Calculated properties

an O vacancy near the interface of amorphous SiO2 on monolayer MoS2, 4.5 Å into the amorphous SiO2 from interface 1, total charge 0, reaction: Si-Si + H2O → Si-OH + H-Si by HSE06+D3(BJ) (remark: one path at one site in one model; may include a change elsewhere in the stack; not checked against measurements) → energy of the transition state relative to the neutral site alone and H2O in the gas 1.63 eV
O vacancy near the SiO₂/Si(001) interface (model 3), 0.9 Å into the Si from interface 1, total charge 0, reaction: Si-Si + H2O → Si-OH + H-Si by HSE06 (remark: one path at one site in one model; the bonds that change differ from those named; not checked against measurements) → energy of the transition state relative to the neutral site alone and H2O in the gas 0.44 eV, energy of the final state relative to the neutral site alone and H2O in the gas -0.96 eV
regular Al-O bond near the interface of Al₂O₃ on 4H-SiC(0001), 1.3 Å into the amorphous Al2O3 from interface 1, the Si face, (0001), of 4H-SiC against Al2O3, total charge 0, reaction: Al-O + H2O → Al-OH + H-O by HSE06 (remark: one path at one site in one model; an end point may not be fully relaxed; r2SCAN's zero-point terms may not suit the hybrids; not checked against measurements) → energy of the transition state relative to the neutral site alone and H2O in the gas 1.09 eV